Computed values

r²SCAN+rVV10 run on F2 adsorbed on fluorinated rutile TiO2(110), with 5.2 terminal F and 5.2 bridging F per nm², coverage 0.87 per nm², reacted: split into 2 × F (on Ti), 1 F-F bond opened (remark: not checked against measurements; depends on the slab's thickness; the surface is metastable, as it has a lower form; other products may be lower) finished: E_ads for reactive adsorption from the gas phase (negative if exothermic) = -1.39 eV
rev-vdW-DF2//r²SCAN+rVV10 run on OH adsorbed on AlN(10-10), with one OH on each top Al and one H on each top N, coverage 1.08 per nm², reacted: OH2 (with H from the surface, unbound) (remark: not checked against measurements; the surface is metastable, as it has a lower form; other products may be lower) finished: E_ads for reactive adsorption from the gas phase (negative if exothermic) = -1.14 eV
rev-vdW-DF2//r²SCAN+rVV10 run on adsorption system of B2H6 on hydroxylated HfO2(001) (monoclinic phase), 7.6 bridging OH nm^-2, coverage 0.95 per nm², reacted: 1 of its B on 1 O, 1 of its H on 1 Hf, rearranged, and in the adsorbate 1 B-H bond opened (remark: not checked against measurements; other products may be lower) finished: E_ads for reactive adsorption from the gas phase (negative if exothermic) = -0.93 eV
RPBE-D3//r²SCAN+rVV10 run on NH2 adsorbed on bare Ge(111), with adatoms and rest atoms (2×2), coverage 0.60 per nm², reacted: its N on 2 Ge, inserted into a surface bond, and in the surface 1 Ge-Ge bond opened (remark: the same calculation in r2SCAN+rVV10 missed its lab check; other products may be lower) finished: E_ads for reactive adsorption from the gas phase (negative if exothermic) = -2.71 eV